With r2SCAN, we obtain for MgPdPtZn (F-43m) an ε′(633 nm) of -8.6 and an imaginary part of the relative permittivity at 633 nm of 11.